Simulation summary

Calculations on Be and Ti co-doped wurtzite GaN (12.5% and 12.5% of cation sites, respectively) (stress-free, single Ga36Be6Ti6N48 special quasirandom structure, collective polarization reversal through the hexagonal-BN-like intermediate) with r2SCAN (remark: the same calculation in r2SCAN+rVV10 missed its lab check; real films switch at far lower fields) yield an intrinsic E_c from the steepest slope of the path (forward) of 27.0 MV/cm and an intrinsic coercive field from max. dE/dP along the path, backward switching of 27.1 MV/cm. Calculations on Ca-doped polar orthorhombic HfO2 (Pca2₁) with Ca on 6.25% of cation sites and charge-compensating vacancies on 3.12% of O sites (film orientation (111), biaxial strain 0%, one Hf30Ca2O62 SQS, switching path: uniform, polar ↔ spacer layer swap) with r2SCAN+rVV10 (remark: this method missed its lab check; real films switch at far lower fields) yield an intrinsic E_c from the steepest slope of the path (forward) of 11.6 MV/cm and an intrinsic coercive field from max. dE/dP along the path, backward switching of 5.8 MV/cm. With r2SCAN, we obtain for polar orthorhombic (Pca21) ZrO2 with Ca on 6.25% of the cation sites and compensating vacancies on 3.12% of the O sites ((001) film at +2% biaxial strain, one quasi-random Zr30Ca2O62 cell, uniform polarization reversal with oxygen crossing the cation planes, through Pbcm) (remark: the same calculation in r2SCAN+rVV10 missed its lab check; the polar phase is strongly distorted; real films switch at far lower fields) an intrinsic E_c from the steepest slope of the path (forward) of 16.2 MV/cm and an intrinsic coercive field from max. dE/dP along the path, backward switching of 17.8 MV/cm. Calculations on polar orthorhombic (Pca21) Hf0.75Zr0.25O2 with Ca on 3.12% of the cation sites and compensating vacancies on 1.56% of the O sites (stress-free, one quasi-random Hf23Zr8CaO63 cell, uniform polarization reversal with the polar and spacer layers swapping roles) with PBEsol (remark: the same calculation in r2SCAN+rVV10 missed its lab check; another path to the same state is lower; real films switch at far lower fields) yield an intrinsic E_c from the steepest slope of the path (forward) of 16.7 MV/cm and an intrinsic coercive field from max. dE/dP along the path, backward switching of 14.9 MV/cm.